Q: What does r2SCAN give for Ba2CoGa in R3m, No. 160?
A: The formation energy is -0.01 eV/atom.

Task: estimate the HSE06 result for NbSi5Mo2Ru4 in I4/mmm, No. 139.
Answer: formation energy -0.53 eV/atom

Task: estimate the r2SCAN result for Sc3AlN in P63/mmc, No. 194.
Answer: formation energy -1.10 eV/atom

Q: What does r²SCAN+rVV10 give for TiGe2O6 in P-31m, No. 162?
A: The formation energy is -2.33 eV/atom.

Q: What does LDA give for MgYAgCu in F-43m, No. 216?
A: The formation energy is -0.25 eV/atom.

Task: estimate the BEEF-vdW result for MgBiO3 in R-3, No. 148.
Answer: formation energy -1.70 eV/atom

Q: What does PBEsol give for NbW2MoSi8 in Cmmm, No. 65?
A: The formation energy is -0.52 eV/atom.

Task: estimate the r²SCAN+D3(BJ)-ATM result for MgAl2S4 in P-42m.
Answer: formation energy -1.44 eV/atom

Task: estimate the PBEsol result for IrPtGe4 in P4/mmm.
Answer: formation energy -0.33 eV/atom

Q: What does WC give for LaIn2NC2 in P-3m1, No. 164?
A: The formation energy is 0.61 eV/atom.

Q: What does MS-PBEl give for Ga3AlN2P2 in P3m1, No. 156 (remark: doubtful: it includes the strain energy of another functional's geometry)?
A: The formation energy is -0.24 eV/atom.

Q: What does LDA give for Ga4Al2BSb7 in R3m, No. 160 (remark: doubtful: it includes the strain energy of another functional's geometry)?
A: The formation energy is 0.03 eV/atom.

Q: What does PBEsol give for scandium monogermanide in Pnma, No. 62?
A: The formation energy is -0.90 eV/atom.

Task: estimate the SCAN result for ZnAl3 in P-6m2.
Answer: formation energy 0.03 eV/atom

Q: What does HSE06 give for Zr2Ru3PdSi3 in Amm2, No. 38 (remark: doubtful: it includes the strain energy of another functional's geometry)?
A: The formation energy is -0.90 eV/atom.

Q: What does PBEsol give for La3As2S in P-3m1, No. 164?
A: The formation energy is -1.79 eV/atom.